Calculated properties

YNbN2 (Pnma), (100) surface, 5.6 Å film by HSE06 (remark: doubtful: this k-mesh is coarse for a metal) => electron affinity 3.50 eV
SnGe7S2Se4Te2 (I4mm, no. 107) by LDA (remark: doubtful: it includes the strain energy of another functional's geometry) => alloy formation enthalpy from the P4mm parent compounds Sn4SSe2Te and Ge4SSe2Te -2.382 meV atom⁻¹
Zr3AlN (zirconium aluminum nitride) (Cmcm, no. 63), B_N center, 1 of 6 replaced by PBEsol => DOS within ~0.4 eV of EF 0.650 states/eV per atom
FeVO4 (Pnc2), Pb substituting for Fe, 1 in 4 by r²SCAN (remark: not the ground state) => a 4.892 Å, lattice constant b 4.541 Å, c lattice constant 5.679 Å, ⟨d⟩ from the doped site to its 6 NNs 2.178 Å, per-atom volume change ΔV/V0 5.061 %